Calculated properties

[PBEsol] lithium indium aluminum telluride (Li2InAlTe4) in I-4: hole mass (harmonic mean over directions) = 0.436 m_e, shear modulus (Hill average) = 11.34 GPa, Young's modulus (Hill average) = 29.93 GPa, elastic constant C11 = 37.08 GPa, elastic constant C12 = 20.01 GPa, elastic constant C13 = 24.30 GPa
[PBEsol] Tl2Lu2SSe3 in P3m1: volume = 26.0 Å³ per atom